Computed values

LaPt2Ge2 (P4/nmm, no. 129) by r2SCAN meta-GGA -> n(Ge 4s) per atom summed over filled states 1.4, mean energy of the filled germanium 4s states measured from the Fermi level -9.21 eV, n(Ge 4p) per atom summed over filled states 2.8, mean energy of the filled germanium 4p states measured from the Fermi level -3.78 eV
La5MgIn6 (Immm, no. 71) by r2SCAN meta-GGA -> elastic constant C44 34.8 GPa, elastic constant C55 5.1 GPa, elastic constant C66 36.5 GPa
FrGa3 (I-4m2) by r2SCAN meta-GGA -> calculated Eg 0.24 eV
Nb2CS MAX phase (P63/mmc, no. 194) by r2SCAN meta-GGA -> n(Nb 4d) per atom summed over filled states 4.1, mean energy of the filled niobium 4d states measured from the Fermi level -4.13 eV, n(C 2p) per atom summed over filled states 3.2, mean energy of the filled carbon 2p states measured from the Fermi level -4.98 eV, n(S 3p) per atom summed over filled states 4.6, mean energy of the filled sulfur 3p states measured from the Fermi level -5.69 eV